{"compound": "C8H6N2O2Se4", "space_group": "P-1", "system": "+0.8% (100) biaxial strain", "method": "r²SCAN+D3(BJ)", "remark": "doubtful", "electron effective mass [m0]": 0.73}